Calculated properties

CoTaSi in No. 62 was studied in r2SCAN, where its unit cell dimension a equals 6.180 Å, its unit-cell edge length b equals 3.630 Å and its c-axis lattice parameter equals 6.972 Å.
A (010) film of Ti5In (about 12 Å thick) was studied in PBEsol, where its unit cell dimension a equals 4.053 Å, its unit-cell edge length b equals 4.090 Å, its average nearest-neighbour interatomic distance equals 2.816 Å and its separation of the outermost nuclei along the surface normal equals 10.26 Å.
Lu substituting for Ba in NiAs-type BaO in P63/mmc (1 in 18) was studied in PBEsol, where its unit cell dimension a equals 3.723 Å, its c-axis lattice parameter equals 6.475 Å, its average distance from the dopant site to its 6 nearest neighbors equals 2.313 Å and its change in average atomic volume equals -2.166 %.
A Re dopant on a Mo site (Re(Mo)) in MoP in No. 156 (1 out of 18) was studied in r2SCAN, where its unit cell dimension a equals 3.235 Å, its c-axis lattice parameter equals 3.174 Å, its average distance from the dopant site to its 6 nearest neighbors equals 2.445 Å and its change in average atomic volume equals -0.231 %.